Calculated properties

Task: estimate the WC result for Co5Cu (space group P-3m1, No. 164) (+1.6% (0001) biaxial strain, out-of-plane dimension fixed).
Answer: density of electronic states g(E) within roughly 0.2 eV on either side of the Fermi level 1.089 states/eV per atom, DOS spin polarization near EF -69.68 % and highest spin magnetic moment among all atomic sites 1.727 μ_B

Task: estimate the PBE result for BaSnTi2O6 (space group Amm2, No. 38) (remark: doubtful: it includes the strain energy of another functional's geometry).
Answer: heat of formation -2.66 eV atom⁻¹

Task: estimate the PBE+D3(BJ) result for SnReSe4 (space group P-3m1, No. 164).
Answer: mass density 7.727 g/cm^3, mean distance to the closest neighbouring atom 2.638 Å, unit-cell parameter a 3.571 Å, unit cell dimension c 24.16 Å and average nearest-neighbor distance at the 6-coordinate Re site 2.553 Å

Q: What does PBEsol give for molybdenum phosphide (space group I41md, No. 109)?
A: The density of electronic states g(E) within roughly 0.2 eV on either side of the Fermi level is 0.593 states/eV per atom, the average electron speed at the Fermi level is 4.082 10⁵ m/s, the arithmetic mean of the Voigt and Reuss shear moduli is 121.0 GPa, the polycrystalline Young's modulus (Hill) is 310.8 GPa, the c11 is 407.1 GPa and the c12 is 179.4 GPa.

Task: estimate the rVV10 result for Ta3Al (space group Pm-3n, No. 223).
Answer: heat of formation -0.10 eV atom⁻¹
In experiments on Ta3Al (phase not stated), the formation enthalpy is -0.0964 eV/atom (298 K, Knudsen effusion mass spectrometry).

Task: estimate the PBE result for rock-salt ScN (space group Fm-3m).
Answer: longitudinal acoustic velocity (polycrystalline average) 9.770 km s⁻¹, aggregate shear-wave velocity VS 6.050 km s⁻¹ and θD^el 880.6 K
Experimentally, it has a Debye temperature of 721 K.

Task: estimate the PBEsol result for α-NaFeO2-type SrHfN2 (space group R-3m, No. 166).
Answer: c33 365.1 GPa, c44 113.1 GPa, VRH Poisson's ratio 0.207, longitudinal acoustic velocity (polycrystalline average) 6.192 km s⁻¹, aggregate shear-wave velocity VS 3.762 km s⁻¹ and θD^el 513.9 K

Task: estimate the MACE-MPA-0 (machine-learned potential) result for Pt4TiSi3 (space group Pm, No. 6) ((010) in-plane biaxial strain of -2.4%).
Answer: volume 15.6 Å³ per atom

Q: What does LDA give for KNaFeF4 (space group I4mm, No. 107) (+2% [001] uniaxial strain)?
A: The highest spin magnetic moment among all atomic sites is 3.487 μ_B.

Task: estimate the r²SCAN+D3(BJ) result for PbSiAs2 (space group R3m, No. 160).
Answer: heat of formation 0.05 eV atom⁻¹

Task: estimate the PBEsol result for tetratantalum hafnium pentacarbide (space group Immm, No. 71) (-0.5% [001] uniaxial strain).
Answer: density of electronic states g(E) within roughly 0.2 eV on either side of the Fermi level 0.264 states/eV per atom

Task: estimate the r2SCAN result for cubic Laves phase MgZn2.
Answer: lowest zone-center optical phonon frequency (negative if imaginary) 85.25 1/cm

Task: estimate the LDA result for Cd6S3Se2Te (space group Cm, No. 8) (+1% axial strain along [100] at fixed cross-section).
Answer: calculated band gap Eg 0.19 eV

Task: estimate the r2SCAN result for zirconium nitride (space group Fm-3m, No. 225) (fixed TiN cell).
Answer: density of electronic states g(E) within roughly 0.2 eV on either side of the Fermi level 0.253 states/eV per atom and average electron speed at the Fermi level 12.48 10⁵ m/s

Q: What does rev-vdW-DF2 give for CoAuSb4 (space group C2/m, No. 12) (fixed CoAuBi4 cell)?
A: The density of electronic states g(E) within roughly 0.2 eV on either side of the Fermi level is 0.628 states/eV per atom.

Q: What does PET-MAD-S 1.6 (machine-learned potential) give for LaAlPAs (space group Pmm2, No. 25) (remark: without LO-TO splitting)?
A: The highest Γ-point phonon frequency is 403 1/cm.